First-principles data

ordered Mg0.4Zn0.6O [Imm2], -1% biaxial strain in the (001) plane / DFT (PBEsol) / hole mass (harmonic mean over directions) 1.163 m_e / energy relative to the unstrained cell 0.815 meV/atom / mean in-plane stress, positive in tension -1.032 GPa
VS2 (vanadium(IV) sulfide), 2D sheet / vdW-DF (remark: doubtful) / density of states within about 0.2 eV of the Fermi level 0.448 states/eV per atom / mean in-plane Young's modulus of the sheet 56.10 N/m / largest spin moment on one atom 1.037 μB
AlScYN3 [Cm], +1% uniaxial strain along [010] / HSE06 hybrid DFT / calculated smallest direct gap 2.000 eV
HScO2 [Pnma], on the lattice of HFeO2 / DFT (PBE) / mean distance to the nearest neighbour 1.391 Å / mean distance from the Sc site to its 6 nearest neighbours 2.069 Å